{"compound": "Ni3AuZn2", "space_group": "P4/mmm", "system": "(110) surface, 7.9 Å film", "method": "r2SCAN meta-GGA", "work function [eV]": 4.85}
{"compound": "Ruddlesden–Popper Ti₂Sr₃O₇", "space_group": "I4/mmm, tetragonal", "system": "H on the O site (H_O) (site 2 of 3), site fraction 1/14", "method": "r2SCAN meta-GGA", "substitution energy [eV]": 4.87}